With PBEsol, we obtain for the (110) surface of Sc3InN4 (P4/mmm) (4.5 Å film) an E_surf of 1.17 J m⁻².
With Stillinger-Weber (force field), we obtain for a (11-20)-oriented Zn3S2Se surface (P3m1) (thickness t = 7.7 Å) an E_surf of 1.09 J m⁻².